First-principles data

Hf3Al5 [Pmmm] was studied in DFT-PBE, where its density of states within about 0.2 eV of the Fermi level equals 0.473 states/eV per atom.
Within PBE+D3(BJ), GaAlNAs [R3m] (-0.5% uniaxial strain along [0001]) is found to have a density of states within about 0.2 eV of the Fermi level of 0.147 states/eV per atom.